Compound  System  Theory  Remark  Result
amorphous Ga-Zn-O with Ga:Zn = 1:5  Zn atom (bonded to 4 O; 3.10 Å from the defect) at an O vacancy (charge 0; the missing O was bonded to 2 Ga and 1 Zn; nearest metals Ga at 1.3 Å, Ga at 1.5 Å, Zn at 2.6 Å, Zn at 3.1 Å and Zn at 3.1 Å)  r2SCAN  such values missed their lab check; a learned potential made the glass  ⁶⁷Zn NQCC (C_Q) 11.2 MHz; EFG asymmetry parameter η 0.11
amorphous indium gallium zinc oxide with an atomic ratio of In:Ga:Zn = 2:1:3  Zn atom (bonded to 5 O at 2.00 to 2.14 Å), quenched structure 7, no defects  r2SCAN with semicore states  such values missed their lab check; a learned potential made the glass  ⁶⁷Zn NQCC (C_Q) 7.4 MHz
amorphous indium gallium zinc oxide with an atomic ratio of In:Ga:Zn = 1:1:2  Zn atom (bonded to 4 O; 3.76 Å from the defect) at an O vacancy with one H 2.1 Å away (charge -1; as H on metal; the missing O was bonded to 2 Ga and 1 Zn; the metals nearest to the vacant site are Ga at 1.4 Å, Ga at 1.4 Å, Zn at 2.1 Å, In at 3.1 Å and Zn at 3.1 Å)  LAK on r2SCAN geometries  such values missed their lab check; a learned potential made the glass; metals trap two of the electrons, and in HSE06 such forms are almost never as stable as charge +1  ⁶⁷Zn NQCC (C_Q) -11.0 MHz
amorphous In-Zn-O with In:Zn = 1:3  Zn atom (bonded to 3 O; to 4 O without the defect; 1.68 Å from the defect) at an O vacancy with one H 2.1 Å away (charge -1; as H on metal; the missing O was bonded to 2 In and 2 Zn; the metals nearest to the vacant site are Zn at 1.7 Å, In at 2.0 Å, Zn at 2.3 Å, In at 2.6 Å and Zn at 2.6 Å)  LAK on r2SCAN geometries  such values missed their lab check; a learned potential made the glass; it may ionize in a larger cell; metals trap two of the electrons, and in HSE06 such forms are almost never as stable as charge +1  ⁶⁷Zn NQCC (C_Q) 15.8 MHz